First-principles data

| crystal | symmetry | case | theory | remark | substitution energy [eV] |
|---|---|---|---|---|---|
| C₃NTi₄ | #221 | oxygen at the nitrogen position (O_N), 1 in every 4 substituted | r²SCAN | - | -2.03 |
| AlCu | #187 | silicon at the aluminum position (Si_Al), 1 in every 18 substituted | SevenNet-l3i5 (machine-learned potential) | - | 0.51 |
| As₃Hf₂Si | #115 | germanium at the arsenic position (Ge_As) (8-fold site), 1 in every 12 substituted | r²SCAN | - | 0.32 |
| MoReS₈W₂ | #25 | niobium at the tungsten position (Nb_W) (site 1 of 2), 1 in every 4 substituted | LDA | doubtful: it includes the strain energy of another functional's geometry | -2.26 |
| CeCo₂Si₂ | #139 | barium at the cerium position (Ba_Ce), 1 in every 5 substituted | r²SCAN | - | 2.77 |
| MoSe₄Ta | #187 | niobium at the tantalum position (Nb_Ta), 1 in every 4 substituted | LDA | doubtful: it includes the strain energy of another functional's geometry | -0.28 |
| Cl₄Li₂Zn | #141 | sulfur at the chlorine position (S_Cl), 1 in every 16 substituted | PBEsol | - | 2.88 |
| WNbS2Se2 | P3m1 | Sb substituting for S (next to 3 W), 1 in 8 | LDA | doubtful: it includes the strain energy of another functional's geometry | 2.40 |
| α-GeTe | #160 | gallium at the germanium position (Ga_Ge), 1 in every 16 substituted | PBEsol | doubtful | -0.09 |
| Al₂GaInO₆ | #146 | tin at the gallium position (Sn_Ga), 1 in every 4 substituted | r²SCAN | doubtful: it includes the strain energy of another functional's geometry | 2.98 |
| delta-MoN | #186 | chlorine at the nitrogen position (Cl_N) (site 2 of 2), 1 in every 16 substituted | PBEsol | doubtful: it includes the strain energy of another functional's geometry | 3.81 |
| GeMg₂O₆Sn | #146 | gallium at the germanium position (Ga_Ge), 1 in every 4 substituted | SevenNet-l3i5 (machine-learned potential) | - | 0.57 |
| CdO | #216 | silver at the cadmium position (Ag_Cd), 1 in every 16 substituted | PET-OMat-S (machine-learned potential) | - | 2.84 |
| Ga₂N₃Y | #156 | zinc at the gallium position (Zn_Ga) (site 2 of 2), 1 in every 8 substituted | SevenNet-l3i5 (machine-learned potential) | - | 1.57 |
| β-BiI | C2/m | Br substituting for I (site 1 of 2), 1 in 12 | PET-OMAD-S+D3(BJ) (machine-learned potential) | - | -0.14 |
| La₄O₉Y₂ | #156 | barium at the lanthanum position (Ba_La) (site 3 of 4), 1 in every 12 substituted | MACE-MPA-0 (machine-learned potential) | - | 3.08 |
| Mg₃S₂Te | #156 | antimony at the magnesium position (Sb_Mg) (next to 1 S and 3 Te), 1 in every 12 substituted | r²SCAN | - | 3.88 |
| Al₃AsNP | #156 | silicon at the phosphorus position (Si_P), 1 in every 4 substituted | LAK | doubtful: it includes the strain energy of another functional's geometry | 2.89 |
| Pt₂SSe₂Te | #8 | chlorine at the sulfur position (Cl_S), 1 in every 6 substituted | PBEsol | - | 0.44 |
| wurtzite FLi | #186 | sulfur at the fluorine position (S_F), 1 in every 18 substituted | SevenNet-l3i5 (machine-learned potential) | - | 5.93 |
| Mn₂SSe | #166 | chlorine at the selenium position (Cl_Se), 1 in every 7 substituted | SevenNet-l3i5 (machine-learned potential) | - | -0.35 |
| BiSb₃Te₆ | - | iodine at the tellurium position (I_Te) (site 2 of 6) in a sheet, 1 in every 12 substituted | PW91 | doubtful: it includes the strain energy of another functional's geometry | 0.13 |
| In5AlN6 | P3m1 | C substituting for N (site 1 of 6), 1 in 18 | PBE | - | 2.89 |
| Hf₂Se₆Zr | #164 | phosphorus at the selenium position (P_Se) (site 1 of 3), 1 in every 24 substituted | LDA | doubtful: it includes the strain energy of another functional's geometry | 1.66 |
| C₃GeSi₃Sn | #156 | antimony at the germanium position (Sb_Ge), 1 in every 4 substituted | TPSS | doubtful: it includes the strain energy of another functional's geometry | 0.85 |
| CdS₈Zn₇ | #156 | lithium at the cadmium position (Li_Cd), 1 in every 4 substituted | MACE-MPA-0 (machine-learned potential) | - | -0.79 |
| ScZnAlO4 | R3m | Sn substituting for Al, 1 in 4 | PBEsol | - | 5.63 |
| HNa | #225 | tin at the sodium position (Sn_Na), 1 in every 16 substituted | optB88-vdW | doubtful: it includes the strain energy of another functional's geometry | 3.56 |
| CHf₂Sn MAX phase | #194 | oxygen at the carbon position (O_C), 1 in every 8 substituted | AM05 | doubtful: it includes the strain energy of another functional's geometry | -2.25 |
| PbSb₂Te₄ | - | silver at the lead position (Ag_Pb) in a sheet, 1 in every 4 substituted | MS2 | doubtful: it includes the strain energy of another functional's geometry | 1.05 |
| Ge₃Si₅ | #1 | bismuth at the germanium position (Bi_Ge) (site 1 of 3), 1 in every 12 substituted | RPBE | doubtful: it includes the strain energy of another functional's geometry | 1.57 |
| Al₄CuRh | #97 | zinc at the aluminum position (Zn_Al), 1 in every 16 substituted | PBEsol | doubtful: it includes the strain energy of another functional's geometry | 0.51 |